Calculated properties

elementary step *Ta(N(CH3)2)4 → *Ta(N(CH3)2)3 + *N(CH3)2 over the Al-terminated Al3Ta (110) facet by optB88-vdW//rev-vdW-DF2 (remark: the same calculation in rev-vdW-DF2 missed its lab check; the barrier may be too low, as DFT didn't follow the whole path) => E_a from the adsorbed reactant 0.56 eV
decomposition of the NO adsorbate to N and O adatoms on iridium (111) by RPBE//rev-vdW-DF2 => E_a from the adsorbed reactant 1.33 eV